Formula	System	Theory	Remark	Result
Si(111), with one Cl on each top Si atom	recoil ejection of SiCl from the surface, kick 50° from the outward normal at a random open azimuth to the group SiCl as a whole, which has 3 Si-Si bonds to the surface and whose Si lies 2.06 Å below the highest atom, 1.15 nm² cell at 0 K	r2SCAN	this method missed its lab check on differences between elements' cohesive energies	energy cost of removing a neutral SiCl group with both fragment and surface held rigid 6.14 eV
rearranged form of amorphous SiO2 with OH	recoil ejection of O from the surface, T = 0 K, cell area A = 1.45 nm², outward recoil ⊥ surface, O bound to 2 substrate Si atoms, height −1.59 Å relative to the topmost atom	HSE06 on r2SCAN geometries	not checked against measurements; a learned potential made the glass	unrelaxed removal energy of neutral O (all atoms fixed) 9.09 eV